First-principles data

the gas-phase dissociative electron attachment e⁻ + BCl(NMe3) → B(NMe3) + Cl⁻ was studied in PBE0-D3(BJ)//ωB97X-D3(BJ) (remark: not checked against measurements), where its 0 K thermochemical limit for the reaction equals 1.27 eV. the gas-phase dissociative ionization e⁻ + PO(OMe)2 → P(OMe)2 + O⁺ + 2 e⁻ was studied in ωB97M-V//ωB97X-D3(BJ) (remark: not checked against measurements), where its 0 K thermochemical limit for the reaction equals 19.11 eV.